{"compound": "LiMg3Pb2 (011) surface", "space_group": "Ibam, #72", "method": "r2SCAN", "work function [eV]": 3.99}
{"compound": "CoRu6Si", "space_group": "P4/mmm, #123", "method": "r2SCAN", "shear modulus [GPa]": 120, "Young's modulus [GPa]": 316}
{"compound": "tetragonal YOF", "space_group": "P4/nmm", "method": "AMSET (on r2SCAN's bands)", "mobility of electrons in the photodiode [cm²/(V s)]": 19.2, "mobility of holes in the photodiode [cm²/(V s)]": 4.6}
{"compound": "MnFe4Ga (-221) surface", "space_group": "P-1, #2", "method": "r2SCAN", "surface energy [J/m²]": 2.05}
{"compound": "Ca2La2MgTi3O12", "space_group": "P1, #1", "method": "HSE06", "theoretical least direct gap [eV]": 3.97, "theoretical band gap with spin-orbit coupling [eV]": 3.95, "density [g/cm³]": 5.10, "energy above competing phases [meV/atom]": 14}
{"compound": "monoclinic InNbO4", "system": "temperature: 300", "method": "Boltzmann equation in the hybrid HSE06", "mean lattice thermal conductivity at 300 K by the Boltzmann equation in HSE06 [W/(m K)]": 9.18, "lattice thermal conductivity in its worst direction at 300 K by the Boltzmann equation in HSE06 [W/(m K)]": 6.38, "ratio of the best direction's lattice thermal conductivity to the worst's at 300 K by the Boltzmann equation in HSE06": 1.84, "mean width of the phonons, as a share of their frequency, at 300 K by the Boltzmann equation in HSE06 [%]": 1.80, "share of the lattice thermal conductivity that is tunnelling between modes at 300 K by the Boltzmann equation in HSE06 [%]": 4.33}
{"compound": "HfTi3C4", "space_group": "Cmmm, #65", "method": "r2SCAN", "volume [Å³ per atom]": 10.8}
{"compound": "LaY2Mg2", "space_group": "I4/mmm, #139", "method": "r2SCAN", "formation energy [eV per atom]": -0.08}
{"compound": "In2(CN2)3", "space_group": "R-3c, #167", "method": "a fit to the RPA's screening (on r2SCAN's bands)", "inverse range of the screening [Å⁻¹]": 1.29}
{"compound": "Hf3SiO8", "space_group": "P-43m, #215", "method": "HSE06", "theoretical band gap [eV]": 6.04}
{"compound": "BaSrZr2O6", "space_group": "I4mm, #107", "method": "the Bethe-Salpeter equation for an X-ray absorption spectrum (on r2SCAN's bands)", "remark": "at one of O's 2 sites", "cross-section at the first peak of the O K edge by the Bethe-Salpeter equation [Mb]": 2.17}
{"compound": "SmInS3", "space_group": "Pnma, #62", "method": "r2SCAN", "formation energy [eV per atom]": -1.52}